Y solute atom at a CSL interface of Cu(111) and Ru(0001), most stable site, one solute atom per 0.72 nm², matched at 13:12 surface cells, rotated by 16.1°, Ru strained by -2.7% and -2.7%
functional: r2SCAN
remark: an idealized interface, with no sites tried inside the Ru
shortest Y-Ru distance from the solute: 2.48 Å
shortest Y-Cu distance from the solute: 2.70 Å
Bader charge of the Y solute: 1.51 e
Voronoi volume of the Y solute: 14.8 Å³